Simulation summary

Compound; Symmetry; System; Theory; Remark; Result
monoclinic Pt3Si; -; Au_{Pt} center (site 1 of 3), 1 of 24 replaced; DFT (r2SCAN); -; density of states N(E) averaged over approximately E_F ± 0.4 eV 0.295 states/eV per atom
La2Fe4AsPN2; Amm2; -; SCAN; -; "density of states N(E) averaged over approximately E_F ± 0.4 eV 0.525 states/eV per atom; degree of spin polarisation around E_F -34.25 %; highest spin moment of any atom 2.964 μB"
RbO8; P4/mmm; neutral O_{i} center, simulation box of 36 atoms; rVV10; -; density of states N(E) averaged over approximately E_F ± 0.4 eV 0.649 states/eV per atom
Hf6TiN7; R-3; neutral Ti_{Hf} center, simulation box of 28 atoms; r²SCAN+SOC; -; density of states N(E) averaged over approximately E_F ± 0.4 eV 0.347 states/eV per atom
BaLaNiRuO6; I-4; -; DFT (PBEsol); doubtful: the moment doesn't fit the electron count, so bands are partly filled on this k-mesh; "density of states N(E) averaged over approximately E_F ± 0.4 eV 0.376 states/eV per atom; degree of spin polarisation around E_F 25.12 %; highest spin moment of any atom 1.609 μB"
WMo9Ge6; C2; neutral N_{i} center, simulation box of 32 atoms; r²SCAN+SOC; -; density of states N(E) averaged over approximately E_F ± 0.4 eV 0.662 states/eV per atom
Si4GeCSn2; Pm; -; MS-B86bl; -; density of states N(E) averaged over approximately E_F ± 0.4 eV 0.126 states/eV per atom
Ta2WMoN4; P2/m; -; DFT (r2SCAN); -; density of states N(E) averaged over approximately E_F ± 0.4 eV 0.381 states/eV per atom
TaMoRu3Pt3; P-6m2; Pd_{Pt} center, 1 of 9 replaced; hybrid DFT (HSE06); -; density of states N(E) averaged over approximately E_F ± 0.4 eV 0.461 states/eV per atom
Ga8N3P3Sb2; Pm; neutral N_{i} center, simulation box of 32 atoms; DFT (r2SCAN); -; density of states N(E) averaged over approximately E_F ± 0.4 eV 0.126 states/eV per atom
Ru2Al3; I4/mmm; Pt_{Al} center (next to 6 Al and 8 Ru), 6.67% Pt substitution; r²SCAN+D3(BJ)+SOC; -; density of states N(E) averaged over approximately E_F ± 0.4 eV 0.232 states/eV per atom
PdCuZnAl; P4mm; Ga_{Zn} center, 1 of 8 replaced; r²SCAN+SOC; -; density of states N(E) averaged over approximately E_F ± 0.4 eV 0.264 states/eV per atom
Ti3ZnN; P63/mmc; neutral V_{Ti} center, simulation box of 30 atoms; optPBE-vdW; -; density of states N(E) averaged over approximately E_F ± 0.4 eV 0.657 states/eV per atom
Nb3V2Tl; Cmmm; -; hybrid DFT (HSE06); -; "density of states N(E) averaged over approximately E_F ± 0.4 eV 0.565 states/eV per atom; mixing enthalpy with respect to Cmmm V5Tl and Cmmm Nb5Tl 36.99 meV/atom"
Sr3LaPt8; Cm; neutral V_{Pt} center (site 1 of 4), simulation box of 36 atoms; HISS; -; density of states N(E) averaged over approximately E_F ± 0.4 eV 0.469 states/eV per atom
Mg3PtPd2; P4/mmm; Li_{Pd} center, 25% Li substitution; MVS; -; density of states N(E) averaged over approximately E_F ± 0.4 eV 0.345 states/eV per atom
Ta2AlC MAX phase; P63/mmc; Si substituting for Al, 1 in 8; DFT (PBEsol); -; density of states N(E) averaged over approximately E_F ± 0.4 eV 0.331 states/eV per atom
Ti2TaNbC2; P3m1; Hf substituting for Ta (site 1 of 2), 25% Hf; optB88-vdW; -; density of states N(E) averaged over approximately E_F ± 0.4 eV 0.779 states/eV per atom
Hf3VCo4Si4; Pm; -; DFT (r2SCAN); -; "density of states N(E) averaged over approximately E_F ± 0.4 eV 0.652 states/eV per atom; mixing enthalpy with respect to Pnma HfCoSi and Pnma VCoSi 16.89 meV/atom"
Al4Ti3C6; R-3m; Hf_{Ti} center (site 2 of 2), 1 of 12 replaced; MS-PBEl; -; density of states N(E) averaged over approximately E_F ± 0.4 eV 0.154 states/eV per atom
LaAl2Si2; P-3m1; -; HSE12+SOC; -; density of states N(E) averaged over approximately E_F ± 0.4 eV 0.267 states/eV per atom
In3Te4; R-3m; Sb_{In} center (site 1 of 2), 1 of 12 replaced; DFT (r2SCAN); -; density of states N(E) averaged over approximately E_F ± 0.4 eV 0.264 states/eV per atom
MgZn2-type YbOs2; -; neutral V_{Os} center (12-fold site), simulation box of 36 atoms; hybrid DFT (HSE06); -; density of states N(E) averaged over approximately E_F ± 0.4 eV 0.881 states/eV per atom
Ir2RhPt; P4/mmm; neutral Rh_{Ir} center, simulation box of 32 atoms; DFT (r2SCAN); -; density of states N(E) averaged over approximately E_F ± 0.4 eV 1.272 states/eV per atom